| compound | space group | system | theory | remark | result |
|---|---|---|---|---|---|
| substrate-free HfO2 film 3 cation layers thick, cut parallel to the (111) plane of the monoclinic P21/c crystal | - | F substituted for O at 2 F per O, 4 O replaced per 49 Å² on each face | one-shot HSE06 on r2SCAN+rVV10 orbitals and geometries | this method missed its lab check; the k-mesh can miss a band edge | ionisation energy from the bulk band edge (mean of both faces) 10.48 eV |
| cation-deficient rocksalt Al0.67Sc0.33N with 12.5% Ti and 4.17% compensating vacancies on the cation sublattice | - | stress-free, Al24Sc16Ti6N48 SQS supercell, one configuration | HSE06 on r2SCAN+rVV10 geometries | this method missed its lab check | theoretical VBM–CBM gap (counting any defect levels) 1.2 eV |
| silanol-terminated SiO2 (α-cristobalite, (101) face) with 4.9 single ≡Si–OH sites per nm² | - | Cl atom (in Cl2H2HfN; bonded to Hf; one of 2 alike) of the adsorbed product of the step O-HfCl3* + NH3 → O-HfCl2(NH2)* + HCl (earlier: HfCl4 binds at O-H and loses Cl as HCl), 0.61 nm⁻² coverage | PBEsol ΔSCF on r2SCAN+rVV10 geometries | not checked against measurements; the product may have lower forms | Cl 2p3/2 core-level shift with respect to Hf-bound Cl in gaseous HfCl4 -1.33 eV |
| Si0.5Ge0.5(100)-(2×1), with one Cl on each dimer atom | - | etch step Cl2(g) → Cl (held as an anion, near the surface but with no covalent bond to it) + Cl (on the site's own Si and its neighbour Ge), with the surface's Si-Ge parted (the first reaction of Cl2 near the Si-Ge back bond of (*Ge)(*GeCl)(*Si)SiCl), 1.22 nm² cell | transition-state theory on rev-vdW-DF2//r2SCAN+rVV10 | r2SCAN+rVV10 missed its lab check on barriers; another bond may react more easily; one random arrangement of the alloy | log10 of the pseudo-first-order rate constant in s⁻¹ per free site, from the gas at 1 Torr and 25 °C -2.5; log10 of the pseudo-first-order rate constant in s⁻¹ per free site, from the gas at 1 Torr and 250 °C -0.4; log10 of the pseudo-first-order rate constant in s⁻¹ per free site, from the gas at 1 Torr and 600 °C 0.9; log10 of the first-order rate constant in s⁻¹ for reaction of the adsorbed reactant at 25 °C 4.4; log10 of the first-order rate constant in s⁻¹ for reaction of the adsorbed reactant at 250 °C 7.5 |
| acid dissociation C3H3O4⁻ ⇌ C3H2O4²⁻ + H⁺ in aqueous solution | - | ligand, in any protonation state: malonate | PBE0-D3(BJ)/SMD//B3LYP-D4 with 12 explicit outer waters | the method's mean absolute error on like measurements is 1.6 log units; a structure keeps a stray imaginary mode | acid dissociation constant (pKa) at 25 °C 4.8 |
| La2Ni2In | P4/mbm | crystal structure from r2SCAN | r2SCAN + SOC | - | G/A (ballistic) across (001) 0.501 ×10¹⁵ S/m²; G/A (ballistic) across (100) 0.399 ×10¹⁵ S/m²; G/A (ballistic) across (110) 0.415 ×10¹⁵ S/m²; G/A (ballistic) across (101) 0.504 ×10¹⁵ S/m²; G/A (ballistic) across (111) 0.502 ×10¹⁵ S/m² |
| gas-phase dissociative electron attachment e⁻ + Se(NH2)(OiPr) → Se(OiPr)⁻ + NH2 | - | - | r2SCAN-D4//ωB97X-D3(BJ) | not checked against measurements | thermochemical threshold Eth(0 K) 0.67 eV |
| O-covered W(110) at a coverage of 3.5 O atoms/nm², starting from the clean surface | - | reaction 1/2 O2(g) → O(surface), surface area of 0.85 nm² per cell | r2SCAN+rVV10 | this method missed its lab check | mean ΔE_rxn from zero up to this coverage -4.56 eV; coverage-averaged reaction energy, 1.2 nm⁻² → this coverage -4.59 eV |